We ran DFT (PBEsol) on Ni7PtSn8 in P-3m1 (-1.5% strain applied along the [1-100] axis) and found that its electronic density of states near the Fermi level (within about 0.4 eV) is 0.456 states/eV per atom, its E_strain is 1.332 meV atom⁻¹ and its σ_uniaxial (tensile > 0) is -1.692 GPa. We ran rev-vdW-DF2 on CaAsS3 in R-3 (on the lattice of CaPS3) and found that its directional harmonic mean hole mass ⟨1/mh*⟩⁻¹ is 1.486 m_0.